Computed values

Q: What does r2SCAN+rVV10 give for a wurtzite Al0.75Y0.25N(0001) film sandwiched between Hf-terminated HfN(111) electrodes under short-circuit conditions (8 cation planes thick, ordered alloy with zigzag chains of the rarer cation, rock-salt HfN strained to fit the film, abrupt single-domain model, at the interface that the polarization points toward) (remark: not checked against measurements)?
A: The areal density of contacts from the film's Y to the electrode's Hf is 8.1 per nm², the shortest length of contacts from the film's Y to the electrode's Hf is 3.29 Å and the mean length of contacts from the film's Y to the electrode's Hf is 3.31 Å.